Simulation summary

According to r²SCAN, Na₂LiSn (space group F4̄3m, no. 216) has a ρ of 2.95 g cm⁻³, an energy relative to competing phases of 63 meV per atom, an E_coh of 1.98 eV atom⁻¹ and a density of states at the Fermi energy of 0.54 per eV per atom. According to r²SCAN, LiBa₂Ca₃ (space group P6₃/mmc, no. 194) has a ρ of 2.27 g cm⁻³ and an E_coh of 1.95 eV atom⁻¹. According to r²SCAN+rVV10, calcium hydride bromide (space group P4/nmm, no. 129) has a ρ of 3.47 g cm⁻³, an energy relative to competing phases of -42 meV per atom and an E_coh of 3.56 eV atom⁻¹. Experimentally, it has a density of 3.38 g/cm³ (PbClF type, 298 K). According to r²SCAN, scheelite-type potassium pertechnetate (space group I4₁/a, no. 88) has a ρ of 3.31 g cm⁻³, an energy relative to competing phases of -157 meV per atom and an E_coh of 4.93 eV atom⁻¹. According to r²SCAN+rVV10, alpha-selenium(IV) oxide has a ρ of 4.24 g cm⁻³, an energy relative to competing phases of -197 meV per atom and an E_coh of 3.55 eV atom⁻¹. Experimentally, SeO2 (P42/mbc) has a density of 4.161 g/cm³ (downeyite, X-ray). At the r²SCAN level, UAu₂Si (space group Cmcm, no. 63) shows a ρ of 13.34 g cm⁻³, an energy relative to competing phases of 35 meV per atom, an E_coh of 4.64 eV atom⁻¹ and a density of states at the Fermi energy of 0.55 per eV per atom. At the r²SCAN+rVV10 level, HfTiTe (space group C2/m, no. 12) shows a ρ of 8.79 g cm⁻³, an energy relative to competing phases of 47 meV per atom, an E_coh of 5.25 eV atom⁻¹ and a density of states at the Fermi energy of 0.47 per eV per atom. At the r²SCAN level, K₂Mn₃S₄ (space group P2/c, no. 13) shows a ρ of 2.92 g cm⁻³, an energy relative to competing phases of -45 meV per atom and an E_coh of 3.88 eV atom⁻¹. Measurements on K2Mn3S4 (orthorhombic) find a density of 2.83 g/cm³ (single crystal, X-ray). At the r²SCANh level, Cr2Mo2N5 (space group I4/mmm) shows a ρ of 6.75 g cm⁻³. According to r²SCAN, Ti6Os7P5 (space group P-6) has a ρ of 11.61 g cm⁻³, an energy relative to competing phases of 114 meV per atom, an E_coh of 6.41 eV atom⁻¹ and a density of states at the Fermi energy of 0.59 per eV per atom. According to r²SCAN, Cs₂TeF₆ (space group P3m1, no. 156) has a ρ of 4.62 g cm⁻³ and an E_coh of 3.63 eV atom⁻¹. At the GGA-PBE level, CaBeGe (space group P4/nmm, no. 129) shows a ρ of 3.59 g cm⁻³, an energy relative to competing phases of 71 meV per atom, an E_coh of 3.50 eV atom⁻¹ and a density of states at the Fermi energy of 0.16 per eV per atom. At the r²SCAN level, FeW₂N₅ (space group C222₁, no. 20) shows a ρ of 6.57 g cm⁻³, an energy relative to competing phases of 244 meV per atom and an E_coh of 5.71 eV atom⁻¹. At the r²SCAN level, MnGaAl (space group P4/nmm, no. 129) shows a ρ of 5.64 g cm⁻³, an energy relative to competing phases of 51 meV per atom, an E_coh of 3.40 eV atom⁻¹ and a density of states at the Fermi energy of 0.35 per eV per atom. At the r²SCAN+rVV10 level, KCoTeCl (space group P4/nmm) shows a ρ of 3.68 g cm⁻³, an energy relative to competing phases of 186 meV per atom and an E_coh of 3.46 eV atom⁻¹. At the r²SCAN level, V₈N (space group P4₂/mnm, no. 136) shows a ρ of 6.28 g cm⁻³, an energy relative to competing phases of -13 meV per atom, an E_coh of 5.07 eV atom⁻¹ and a density of states at the Fermi energy of 0.95 per eV per atom. At the r²SCAN level, CsHgBr₃ (space group Pm3̄m, no. 221) shows a ρ of 5.42 g cm⁻³, an energy relative to competing phases of 27 meV per atom, an E_coh of 2.20 eV atom⁻¹ and a density of states at the Fermi energy of 0.14 per eV per atom. According to r²SCANh, Dy₃CuSiSe₇ (space group P6₃, no. 173) has a ρ of 6.85 g cm⁻³ and an energy relative to competing phases of -10 meV per atom. As measured, it has a density of 6.689 g/cm³ (hexagonal, calculated from X-ray cell). At the HSE level, SrSm₂BeO₅ (space group Pmc2₁, no. 26) shows a ρ of 7.17 g cm⁻³ and an energy relative to competing phases of -11 meV per atom. According to r²SCAN+rVV10, Mn₂PN₃ (space group Imm2, no. 44) has a ρ of 4.76 g cm⁻³, an energy relative to competing phases of 55 meV per atom and an E_coh of 4.82 eV atom⁻¹. At the r²SCAN+rVV10 level, CuMoCl₅ (space group C2/m, no. 12) shows a ρ of 3.66 g cm⁻³, an energy relative to competing phases of -9 meV per atom and an E_coh of 3.46 eV atom⁻¹. At the r²SCAN+U level, CsKVF7 (space group Pmmn) shows a ρ of 3.44 g cm⁻³ and an energy relative to competing phases of 31 meV per atom. At the r²SCAN level, lithium ozonide (space group I4₁md, no. 109) shows a ρ of 1.14 g cm⁻³ and an E_coh of 3.14 eV atom⁻¹. According to GGA-PBE, MgZr₂H₆ (space group P3̄m1, no. 164) has a ρ of 4.32 g cm⁻³, an energy relative to competing phases of 2 meV per atom, an E_coh of 3.50 eV atom⁻¹ and a density of states at the Fermi energy of 0.16 per eV per atom. At the r²SCAN+U+rVV10 level, CrNbCl₆ (space group C2/m, no. 12) shows a ρ of 2.95 g cm⁻³. According to r²SCAN+rVV10, Li₂SiH₄Cl₂ (space group P3, no. 143) has a ρ of 1.33 g cm⁻³, an energy relative to competing phases of 51 meV per atom and an E_coh of 3.12 eV atom⁻¹. At the r²SCAN+rVV10 level, RbCu₂I₃ (space group Cmcm, no. 63) shows a ρ of 4.93 g cm⁻³, an energy relative to competing phases of 65 meV per atom and an E_coh of 2.88 eV atom⁻¹. According to r²SCAN, NaMn3O6H2 (space group C2/m) has a ρ of 4.13 g cm⁻³, an energy relative to competing phases of 26 meV per atom and an E_coh of 4.51 eV atom⁻¹. According to r²SCAN, WMnSb (space group F4̄3m, no. 216) has a ρ of 11.84 g cm⁻³, an energy relative to competing phases of 413 meV per atom and an E_coh of 4.32 eV atom⁻¹. At the r²SCAN level, Li4Mn4NiAs4 (space group P4mm) shows a ρ of 4.61 g cm⁻³, an energy relative to competing phases of 108 meV per atom, an E_coh of 3.28 eV atom⁻¹ and a density of states at the Fermi energy of 0.16 per eV per atom. At the r²SCAN level, RbNa3O2 (space group P21/m) shows a ρ of 3.31 g cm⁻³, an energy relative to competing phases of 73 meV per atom and an E_coh of 2.82 eV atom⁻¹. At the r²SCAN level, SrAg2O4 (space group I41/a) shows a ρ of 6.34 g cm⁻³, an energy relative to competing phases of -68 meV per atom and an E_coh of 3.80 eV atom⁻¹.